Calculated properties

We ran transition-state theory on r2SCAN+rVV10 (no better than guessing on published processes) on the initial uptake of MoO2Cl2 after the inhibitor butanethiol (100 Pa; a full layer wherever it stays) on Si(110), with one H on each top Si atom versus amorphous HfO2 with 6.7 OH per nm² (p_precursor = 10 Pa) (remark: this method missed its lab check on sticking probabilities; first steps on ideal surfaces, not a film's selectivity; one patch of a glass that a learned potential made; the limits are for a further step that takes 1 s or no time; this approach missed its lab check on selectivity; uptake on H-terminated Si(110) is rough) and found that its lower limit of log10 of the uptake rate on H-terminated Si(110) over that on HfO2 (250 °C) is -10.5 and its upper limit of log10 of the uptake rate on H-terminated Si(110) over that on HfO2 (250 °C) is -7.